DFT results

Q: What does DFT (PBEsol) give for monoclinic (P21/c) HfO2 with Al on 6.25% of the cation sites and compensating vacancies on 1.56% of the O sites (clamped to the polar phase's (001) plane at +1% biaxial strain, in its own lowest orientation, one quasi-random Hf30Al2O63 cell) (remark: not checked against measurements)?
A: The mean static dielectric constant at fixed strain is 17.6, the static permittivity normal to the film at fixed strain, with its long axis in the film's plane and its twofold axis in the film's plane is 20.4, the ⟨ε∞⟩ is 4.83, the lowest principal static dielectric constant at constant strain is 14.9, the intermediate principal static dielectric constant at constant strain is 17.6 and the highest principal component of the static clamped-strain permittivity is 20.5.

Q: What does rev-vdW-DF2 give for the elementary step CH2OH* + * → HCHO* + H* on Cu(111) (remark: this method missed its lab check)?
A: The activation energy from the adsorbed reactant is 0.97 eV.

Q: What does r2SCAN+rVV10 give for F2(ads) on surface-fluorinated monoclinic-phase HfO2(-111) with 18.3 F per 100 Å² (coverage 0.76 per nm², intact) (remark: the surface is metastable, as it has a lower form; at best metastable, as a reacted form is lower in r2SCAN+rVV10)?
A: The net Bader charge of the adsorbate is -0.01 e and the adsorbate-induced shift of the vacuum level is -0.07 eV.

Task: estimate the HSE06 ΔSCF on r2SCAN+rVV10 geometries result for a surface Zr atom (bonded to 6 O, and to N of the adsorbate; 1.2 Å below the adsorbate-free surface's top heavy atom) beside the adsorbed product of the step (O)2Zr(NMe2)2* + H2O → (O)2Zr(NMe2)(OH)* + HNMe2 (earlier: Zr(NMe2)4 binds at O-H and loses NMe2 as HNMe2, then the grafted group loses NMe2 as HNMe2 to another O-H) on hydroxylated monoclinic ZrO2(-111), with 4.5 bridging OH per nm² (coverage 0.75 per nm²) (remark: its lab check passed, but had no case like this; the product may have lower forms; less sure for a transition metal in a compound).
Answer: Zr 3d5/2 binding energy shift relative to the substrate peak 0.00 eV

Task: estimate the r2SCAN+rVV10 result for an inhibitor layer of aniline (bound by aniline + OH* → C6H6N* + H2O) on wz-CoO(0001) with 5.7 bridging OH nm⁻², as a model of the native oxide on cobalt (1.40 nm² cell, 0.7 molecules per nm²).
Answer: absolute energy of the slab's highest occupied level (vs. vacuum) -4.06 eV and energy of the slab's lowest empty electronic level with the vacuum level at zero -3.15 eV

Task: estimate the B2GP-PLYP-D3(BJ)//ωB97X-D3(BJ) result for the formation of the AuCl⁺/Cl⁻ ion pair in electron collisions with free AuCl2 molecules (remark: not checked against measurements).
Answer: thermochemical threshold at 0 K 9.33 eV

Q: What does rev-vdW-DF2//r2SCAN+rVV10 give for the reaction Y(NH3)* + NH3(g) → Y(NH3)2* at a top Y atom (originally bonded to 8 F) on YF3 (010) (1.66 nm² cell) (remark: not checked against measurements; a state may be metastable)?
A: The ΔE of ligand uptake is 0.57 eV.

Q: What does r2SCAN ΔSCF give for an O atom (bonded to 3 Al at 1.89 to 2.05 Å and 1 Ti at 2.21 Å; 2.3 Å from the defect's centre; 2.1 Å into the amorphous Al2O3 from the electrode's outer plane) at an O vacancy (3.9 Å into the amorphous Al2O3 from the electrode's outer plane) in a stack of sandwich of non-crystalline Al2O3 between TiN(001) slabs (oxygen content raised by 5.2 atoms per nm²) (remark: atoms' shifts narrowly missed their lab check; one small model of the interface; the stack has a lower, rebuilt form)?
A: The O 1s binding energy shift with respect to the same atom without the defect is 0.57 eV.

Q: What does HSE06 on r2SCAN geometries give for an O atom (neighbours Zn at 1.83 Å (which has 3 O), Ga at 1.84 Å (4 O), In at 2.15 Å (6 O); 3.07 Å from the defect) at an O vacancy (charge +2; the missing O was bonded to 1 Ga and 3 Zn; nearest metals Ga at 2.3 Å, Zn at 2.6 Å, Zn at 3.1 Å, Zn at 3.5 Å and Ga at 3.6 Å) in amorphous InGaZnO4 of low density (5.53 g/cm³) (remark: such values missed their lab check; a learned potential made the glass)?
A: The C_Q(¹⁷O) is 3.93 MHz and the asymmetry ηQ of the quadrupole coupling tensor is 0.61.

Task: estimate the DFT (PBEsol) result for a free-standing wire, 1.72 nm across and running along [110], of Pt in Fm-3m (43 atoms per repeat).
Answer: average change in bond distances from the unrelaxed bulk cut to the optimized geometry -0.7 % and maximum wire width measured from nucleus to nucleus 16.1 Å

Task: estimate the r2SCAN ΔSCF result for N at an interstitial site (N_i) in 4H-CSi (4H polytype, charge +1, on the C site with 4 Si at 1.88 to 1.90 Å, atom: Si with 1 N at 1.77 Å and 3 C at 1.83 to 1.89 Å, 1.8 Å from the defect) (remark: such values missed their lab check; the frozen core may make Si's shifts 10 to 20% too large).
Answer: Si 2p binding energy shift with respect to the corresponding site in the pristine bulk 0.91 eV, Si 2p core-level binding energy shift relative to the average over Si sites in the perfect crystal 0.89 eV, Si 2p initial-state CLS vs. the equivalent site in defect-free bulk 0.86 eV and final-state relaxation contribution to the Si 2p BE shift from the perfect-lattice value at the same site 0.05 eV

Q: What does transition-state theory on r2SCAN+rVV10 give for the etch step (*Si)GeCl3 + *Si-Cl → *Si-*Si + GeCl4(g), where the two that stay were already bonded before the step (GeCl4 leaving, with a neighbour's Cl; once the site has reacted with 2 Cl2; Ge in place of the reacting Si atom) on dimer-reconstructed Si(100)-(2×1) surface with each dimer atom capped by one Cl (1.18 nm² cell) (remark: this method missed its lab check on barriers; includes the strain of a crowded layer)?
A: The log10 kf (s⁻¹) at 25 °C, from an intermediate over the barrier is 6.3, the log10 kf (s⁻¹) at 250 °C, from an intermediate over the barrier is 9.0 and the log10 kf (s⁻¹) at 600 °C, from an intermediate over the barrier is 10.5.